First-principles data

We ran DFT-r2SCAN on the Li2CuAl3Ge6N12 (120) surface (space group Pc) (remark: may be polar) and found that its surface energy is 1.97 J/m².

When the Zr2W3Re (011) surface (space group Pmma) is calculated with DFT-r2SCAN, the surface energy is 3.18 J/m².

When the Li23N8H (20-21) surface (space group P3m1) is calculated with DFT-r2SCAN (remark: may be polar), the surface energy is 0.78 J/m².

When the (100) surface of La2InAlO6 (space group P21/c) is calculated with DFT-r2SCAN, the surface energy is 1.32 J/m².

We ran r²SCAN+rVV10 on the (01-13) face of CdCl2 (cadmium chloride) (space group P-3m1) and found that its surface energy is 0.24 J/m².

When the (21-34) surface of CaMgSeS (space group R3m) is calculated with r²SCAN+rVV10, the surface energy is 0.82 J/m².

When the Hg5In2Te8 (112) surface (space group I-4m2) is calculated with r²SCAN+rVV10, the surface energy is 0.31 J/m².

We ran DFT-r2SCAN on the (010) surface of Pd6PtAu2Hg9 (space group Cmmm) and found that its surface energy is 0.78 J/m².

We ran r²SCAN+rVV10 on the (10-12) face of (CS2)(S12) (space group R-3m) and found that its surface energy is 0.14 J/m².

When the HfTi2O6 (11-22) surface (space group P-31m) is calculated with DFT-r2SCAN, the surface energy is 1.19 J/m².

When the Zn3Ti2O7 (001) surface (space group Cmc2_1) is calculated with DFT-r2SCAN, the surface energy is 1.25 J/m².

When the FeSb8(BF4)7F36 (111) surface (space group Cm) is calculated with r²SCAN+rVV10, the surface energy is 0.16 J/m².

We ran DFT-r2SCAN on the K2GaAlTeSe3 (100) surface (space group Cmmm) (remark: may be polar) and found that its surface energy is 0.79 J/m².

We ran DFT-r2SCAN on the SrCu3O4 (121) surface (space group Cmmm) and found that its surface energy is 0.97 J/m².

When the alpha-lanthanum metaborate (100) surface is calculated with DFT-r2SCAN, the surface energy is 0.50 J/m².

We ran DFT-r2SCAN on the (150) surface of Mg5O4Te (space group C2) and found that its surface energy is 0.32 J/m².